DFT results

| Compound | Symmetry | Functional | ΔE(f → empty bands) in the Hubbard-I limit [eV] |
|---|---|---|---|
| PrY3Zn2 | P4/mmm | DFT-PBEsol | 3.3 |